Simulation summary

Calculations on Ti4AgIn3 in Fmmm with PBEsol yield a mean density of states in a window of roughly ±0.4 eV centred on EF of 1.024 states/eV per atom. With LDA, we obtain for a neutral copper-site vacancy (V(Cu)) in Rh₃CuAl₄ in Pmmm, no. 47 (simulation box of 32 atoms) a mean density of states in a window of roughly ±0.4 eV centred on EF of 0.369 states/eV per atom. With r²SCAN, we obtain for Zr₂N₂Se in P6₃/mmc, no. 194 a calculated direct gap Eg,dir of 1.865 eV. With PBEsol, we obtain for the (100) surface plane of Cd₂STe in Pmn2₁, no. 31 (6.5 Å thick film) a conduction band minimum below the vacuum level of 3.92 eV. Calculations on Sc₃Ru₂Cu in P4/mmm, no. 123 with r²SCAN yield a lattice parameter a of 3.237 Å, a c of 9.471 Å, a density of 6.701 g cm⁻³, an avg. NN distance rNN of 2.746 Å and a smallest interatomic separation of 2.711 Å. With r²SCAN, we obtain for TaPtIn in F-43m a V/N of 20.1 Å³/atom. With HSE03, we obtain for the (110) surface of WAlO4 in C2/m (4.8 Å film) a conduction band minimum below the vacuum level of 3.64 eV. With LDA, we obtain for ScAu₄ in C2/m, no. 12 (remark: doubtful: the average over energy may be far from the value at the Fermi level itself, and can even change the other way) a mean density of states in a window of roughly ±0.4 eV centred on EF of 0.281 states/eV per atom.